Calculated properties

r²SCAN run on Ga1.5Sb0.5O3 (space group C2/m), random alloy (remark: The cell didn't keep the structure that is given, since its atoms moved up to 1.4 Å from their sites, so its values are those of a distorted form) finished: mean lengths of the given structures bonds (Ga–O) = 1.98 Å, mean lengths of the given structures bonds (Sb–O) = 2.26 Å
r²SCAN run on Bi₁.₃La₀.₇Sn₂O₇ (space group No. 227), random alloy (remark: The cell didn't keep the structure that is given, since the atoms of one kind of site moved 0.31 Å together, so its values are those of a distorted form) finished: mean lengths of the given structures bonds (La–O) = 2.56 Å, mean lengths of the given structures bonds (Bi–O) = 2.59 Å
r²SCAN run on Ba0.25Sr1.75SiO4 (space group Pnma), random alloy (remark: The cell didn't keep the structure that is given, since the atoms of one kind of site moved 0.35 Å together, so its values are those of a distorted form) finished: mean lengths of the given structures bonds (Ba–O) = 2.68 Å, mean lengths of the given structures bonds (Sr–O) = 2.58 Å
r²SCAN run on Ag₀.₅Ga₁.₅O₃ (space group No. 12), random alloy (remark: The cell didn't keep the structure that is given, since its atoms moved up to 0.9 Å from their sites, so its values are those of a distorted form) finished: mean lengths of the given structures bonds (Ga–O) = 1.95 Å, mean lengths of the given structures bonds (Ag–O) = 2.15 Å
r²SCAN run on Mg0.733Pt0.267S (space group Fm-3m), random alloy (remark: The cell didn't keep the structure that is given, since its atoms lie 0.33 Å (rms) from their sites, so its values are those of a distorted form) finished: mean lengths of the given structures bonds (Mg–S) = 2.67 Å, mean lengths of the given structures bonds (Pt–S) = 2.60 Å
r²SCAN run on Sr₂Mg₀.₅Ca₀.₅WO₆ (space group No. 87), random alloy (remark: The cell didn't keep the structure that is given, since the atoms of one kind of site moved 0.32 Å together, so its values are those of a distorted form) finished: mean lengths of the given structures bonds (Mg–O) = 2.11 Å, mean lengths of the given structures bonds (Ca–O) = 2.25 Å
r2SCAN+rVV10 run on Fe₀.₃₇₅Pb₀.₆₂₅S (space group No. 225), random alloy (remark: The cell didn't keep the structure that is given, since its atoms moved up to 1.3 Å from their sites and it was strained by 6%, so its values are those of a distorted form) finished: mean lengths of the given structures bonds (Pb–S) = 3.01 Å, mean lengths of the given structures bonds (Fe–S) = 2.82 Å
r2SCAN+U run on Ti₀.₆₂₅V₀.₃₇₅O₂ (space group No. 51), random alloy (remark: The cell didn't keep the structure that is given, since the atoms of one kind of site moved 0.10 Å together, so its values are those of a distorted form) finished: mean lengths of the given structures bonds (V–O) = 1.94 Å, mean lengths of the given structures bonds (Ti–O) = 1.96 Å
r²SCAN run on Sr₁.₅Ba₀.₅ZnWO₆ (space group No. 225), random alloy (remark: The cell didn't keep the structure that is given, since the atoms of one kind of site moved 0.25 Å together, so its values are those of a distorted form) finished: mean lengths of the given structures bonds (Ba–O) = 2.86 Å, mean lengths of the given structures bonds (Sr–O) = 2.82 Å
r²SCAN run on Ba₀.₅Sr₀.₅Bi₂Ta₂O₉ (space group No. 139), random alloy (remark: The cell didn't keep the structure that is given, since the atoms of one kind of site moved 0.47 Å together, so its values are those of a distorted form) finished: mean lengths of the given structures bonds (Sr–O) = 2.76 Å, mean lengths of the given structures bonds (Ba–O) = 2.80 Å
r2SCAN+rVV10 run on Rh₀.₃₆₇Pb₀.₆₃₃Se (space group No. 225), random alloy (remark: The cell didn't keep the structure that is given, since its atoms moved up to 1.2 Å from their sites and it was strained by 4%, so its values are those of a distorted form) finished: mean lengths of the given structures bonds (Pb–Se) = 3.16 Å, mean lengths of the given structures bonds (Rh–Se) = 2.68 Å
r2SCAN+rVV10 run on V₂O₄.₆₂₅Te₀.₃₇₅ (space group No. 59), random alloy (remark: The cell didn't keep the structure that is given, since its atoms moved up to 1.3 Å from their sites, so its values are those of a distorted form) finished: mean lengths of the given structures bonds (V–O) = 1.84 Å, mean lengths of the given structures bonds (V–Te) = 2.80 Å